Simulation summary

[HSE06] Cd2ZnSeTe2 in I-4m2, (100) surface, 4.4 Å film: ionization potential = 5.87 eV
[HSE06] In2Ga3P4As in Cm, (010) surface, 4.0 Å film: ionization potential = 5.87 eV
[HSE06] (10-11)-oriented hexagonal LaYO3 surface in P6/mmm, 16.2 Å film: ionization potential = 4.75 eV
[rSCAN] (10-10)-oriented hexagonal PbCdSe2 surface in P63mc, 11.0 Å film: ionization potential = 5.59 eV
[LDA] monoclinic ordered MoS0.5SeTe0.5 in Cm, two-dimensional crystal, 1 layer (remark: doubtful): ionization potential = 5.23 eV
[HISS] (1 0 0)-oriented orthorhombic In3AsSSe2 surface in Pmn21, 6.2 Å film: ionization potential = 6.50 eV
[PBEsol+D3] (0 1 0)-oriented monoclinic ordered Bi2S2.5Se0.5 surface in C2/m, 8.1 Å film: ionization potential = 5.20 eV
[PBEsol] (0 1 0)-oriented monoclinic SrBiO2Br surface in P21/m, 6.4 Å film (remark: doubtful: the cell's symmetry or starting geometry may have kept it from a lower structure): ionization potential = 5.18 eV
[r²SCAN] SiGe in P21/m, (010) surface, 5.9 Å film, hydrogen-capped: ionization potential = 4.84 eV
[HISS] (1 1 0)-oriented orthorhombic ordered Hg0.5Zn0.5S0.5Se0.5 surface in P2221, 8.1 Å film: ionization potential = 6.54 eV
[r2SCAN+SOC] (11-20)-oriented trigonal HgBiAs surface in P3m1, 6.1 Å film: ionization potential = 4.55 eV
[HSE06] (11-20)-oriented trigonal CsGeBiBr6 surface in P312, 7.3 Å film: ionization potential = 7.08 eV
[N12-SX] (10-10)-oriented trigonal Pb2CdTe3 surface in P-3m1, 11.6 Å film: ionization potential = 4.86 eV
[HSE06] RbLiCl2 in P4/nmm, (100) surface, 11.8 Å film: ionization potential = 7.31 eV
[HISS+SOC] La2PbI2 in P-3m1, sheet, 2 layers: ionization potential = 4.31 eV
[LDA] monoclinic ZrSnS4 in P21/m, two-dimensional crystal, 1 layer: ionization potential = 6.70 eV